Calculated properties

amorphous HfO$_2$ with 6.7 OH groups/nm², surface O atom (bonded to H and Hf, and to Hf of the adsorbate; accepting an H bond from O; 2.1 Å below the adsorbate-free surface's top heavy atom) beside the adsorbed product of the step O-Hf(NMe2)3* + H2O → O-Hf(NMe2)2(OH)* + HNMe2 (earlier: Hf(NMe2)4 binds at O-H and loses NMe2 as HNMe2), θ = 0.84 nm⁻² by r²SCAN ΔSCF on r²SCAN+rVV10 geometries (remark: its lab check passed, but had no case like this; one small patch, and a learned potential made the glass; the product may have lower forms) -> core-level O 1s binding energy (from the vacuum level of the adsorbate-free surface, calibrated to one measured line) 536.21 eV, core-level O 1s binding-energy shift (relative to the substrate's own line) 1.86 eV, initial-state part of the O 1s shift (relative to the substrate's own line) 0.96 eV, final-state (screening) part of the O 1s shift (relative to the substrate's own line) 0.90 eV